First-principles data

[PBEsol on r²SCAN geometries] wolfram (W) [Im-3m], Sc dissolved (remark: the same calculation in r2SCAN missed its lab check on differences between solutes): equilibrium activation energy of diffusion by vacancies, from its most stable site = 5.15 eV
[r2SCAN] rhenium (Re) [P6_3/mmc], K dissolved (remark: this method missed its lab check on differences between solutes; may not be converged with the cell's size; this route is in doubt): equilibrium activation energy of diffusion by vacancies, from its most stable site = 3.68 eV
[r2SCAN] aluminium (Al) [Fm-3m], Co dissolved (remark: this method missed its lab check on differences between solutes): equilibrium activation energy of diffusion by vacancies, from its most stable site = 2.07 eV
[RPBE on r²SCAN geometries] elemental ruthenium (Ru) [P6_3/mmc], Sc dissolved (remark: the same calculation in r2SCAN missed its lab check on differences between solutes): equilibrium activation energy of diffusion by vacancies, from its most stable site = 4.34 eV